{"compound": "RhNi5Te12", "space_group": "C2/m", "method": "r2SCAN+rVV10", "DOS(E_F) [per eV per atom]": 0.46}
{"compound": "Ru3Nd2Ge5", "space_group": "Ibam", "method": "r2SCAN", "DOS(E_F) [per eV per atom]": 0.16}
{"compound": "V3RhN", "space_group": "Pm-3m", "method": "r2SCAN", "DOS(E_F) [per eV per atom]": 0.66}
{"compound": "TaMnMg2N4", "space_group": "P2/m", "method": "r2SCAN", "DOS(E_F) [per eV per atom]": 0.16}
{"compound": "Ag5Ca6Si", "space_group": "Cmmm", "method": "r2SCAN", "DOS(E_F) [per eV per atom]": 0.53}
{"compound": "In5Pd2Mg4", "space_group": "P2/m", "method": "r2SCAN", "DOS(E_F) [per eV per atom]": 0.32}
{"compound": "Ni2Ti13", "space_group": "P-1", "method": "r2SCAN", "DOS(E_F) [per eV per atom]": 1.03}
{"compound": "Zn4MnZr5", "space_group": "P4/mmm", "method": "r2SCAN", "DOS(E_F) [per eV per atom]": 0.49}